DFT results

| compound | system | method | remark | mode frequency (harmonic) [cm⁻¹] |
|---|---|---|---|---|
| cubic In2O3 | Si_In-N_O associate, charge +4, C1 symmetry, local vibrational mode: the 3rd highest of 6 found about its light atoms | RPBE at r2SCAN's lattice | its lab check passed, but had no case like this; the defect has a further local mode, which wasn't calculated | 856 |